DFT results

We ran r2SCAN on HSE06 geometries on Ni_Mg in MgO (space group Fm-3m, cubic) (charge -1, spin 1/2, about D2h symmetry, nucleus: Ni with 6 O at 2.15 to 2.26 Å, part of the defect and with the most spin) (remark: not checked against measurements) and found that its quadrupole coupling eQVzz/h of ⁶¹Ni is 100 MHz.
When Ni on Ge's site in rutile GeO2 (space group P42/mnm) (charge -1, spin 1/2, about D2h symmetry, nucleus: Ni with 6 O at 1.88 to 2.00 Å, part of the defect and with the most spin) is calculated with r2SCAN on HSE06 geometries (remark: not checked against measurements), the quadrupole coupling eQVzz/h of ⁶¹Ni is -51.6 MHz.
When Ni on Sn's site in rutile SnO2 (space group P42/mnm) (charge -1, spin 3/2, about D2h symmetry, nucleus: Ni with 6 O at 2.00 to 2.03 Å, part of the defect and with the most spin) is calculated with PBEsol on HSE06 geometries (remark: not checked against measurements; the ground state is unsure), the quadrupole coupling eQVzz/h of ⁶¹Ni is -53.3 MHz.